In2GaAlS6 [P-6m2]
functional: PBEsol+D3(BJ)-ATM
hole mass (harmonic mean over directions): 0.787 m_e
shear modulus (Hill average): 30.27 GPa
Young's modulus (Hill average): 81.49 GPa
elastic constant C11: 122.2 GPa
elastic constant C12: 89.92 GPa

rhombohedral ordered Ge1.5Si1.5N4 [R3]
functional: PBEsol
remark: doubtful
hole mass (harmonic mean over directions): 1.429 m_e

CuAlTi2O6 [R3], -0.75% biaxial strain in the (0001) plane
functional: r2SCAN
remark: doubtful: two programs disagree under PBEsol
hole mass (harmonic mean over directions): 4.349 m_e

monoclinic Pb6S3SeTe2 [C2/m]
functional: PBE
remark: doubtful
hole mass (harmonic mean over directions): 0.140 m_e

high-temperature γ-disodium disilicate
functional: PBEsol
hole mass (harmonic mean over directions): 5.687 m_e

Lu2TaPO8 [Cm]
functional: PBE
remark: doubtful
hole mass (harmonic mean over directions): 2.990 m_e

tetragonal SnPb3O4 [I4mm], biaxially strained by +2.4% in the (001) plane, cell otherwise fixed
functional: rev-vdW-DF2
remark: doubtful
hole mass (harmonic mean over directions): 2.615 m_e

trigonal ordered W0.5Mo0.5S1.75Se0.25 [P3m1], (0001) plane strained biaxially by -1%
functional: LDA
hole mass (harmonic mean over directions): 0.937 m_e

rock-salt aluminium nitride, pressure: 3 GPa
functional: PBE
hole mass (harmonic mean over directions): 0.652 m_e

CdZn3S4 [P3m1]
functional: r2SCAN
hole mass (harmonic mean over directions): 0.547 m_e

orthorhombic yttrium monoaluminate (YAlO3) [Imma]
functional: PBEsol
hole mass (harmonic mean over directions): 0.984 m_e

monoclinic ordered ZnS0.5Se0.5 [Cm]
functional: MS2
hole mass (harmonic mean over directions): 0.396 m_e

orthorhombic ordered Ga0.5Al0.5Sb [Pmn21]
functional: PBE
hole mass (harmonic mean over directions): 0.077 m_e

tetragonal ordered PbHf0.5Ti0.5O3 [P4/mmm]
functional: LDA
hole mass (harmonic mean over directions): 0.411 m_e

rhombohedral LaLuAl2O6 [R32], +1% [0001] uniaxial strain
functional: PBEsol
remark: doubtful
hole mass (harmonic mean over directions): 0.940 m_e

orthorhombic ordered W0.75Mo0.25O3 [Amm2], +1.2% [010] uniaxial strain
functional: r2SCAN
remark: doubtful
hole mass (harmonic mean over directions): 1.615 m_e

rutile SnO2 [P42/mnm], -0.75% biaxial strain in the (110) plane
functional: r2SCAN
hole mass (harmonic mean over directions): 1.412 m_e
energy relative to the unstrained cell: 2.674 meV/atom
mean in-plane stress, positive in tension: -4.281 GPa

rhombohedral PbSnI4 [R-3m]
functional: LDA (VWN)
hole mass (harmonic mean over directions): 0.818 m_e

In3Se2S [Cm], -3% biaxial strain in the (001) plane
functional: PBE+D3(BJ)
hole mass (harmonic mean over directions): 0.261 m_e
energy relative to the unstrained cell: 13.63 meV/atom
mean in-plane stress, positive in tension: -2.667 GPa

monoclinic ordered Hf0.75Zr0.25S1.25Se0.75 [Pm], +1.5% [100] uniaxial strain
functional: PBE+D3(BJ)
hole mass (harmonic mean over directions): 0.291 m_e
energy relative to the unstrained cell: 1.911 meV/atom
uniaxial stress, positive in tension: 1.852 GPa

monoclinic ordered Hf0.25Zr0.75O2 [C2/m], pressure: 4 GPa
functional: PBEsol
remark: doubtful
hole mass (harmonic mean over directions): 0.694 m_e

monoclinic Y2GeSiO7 [Cm], (001) plane strained biaxially by +1%
functional: WC
remark: doubtful
hole mass (harmonic mean over directions): 2.696 m_e

InSbSeTe2, sheet
functional: r2SCAN
hole mass (harmonic mean over directions): 0.363 m_e

rhombohedral PbMg3Se2Te2 [R3m]
functional: PBE
hole mass (harmonic mean over directions): 0.358 m_e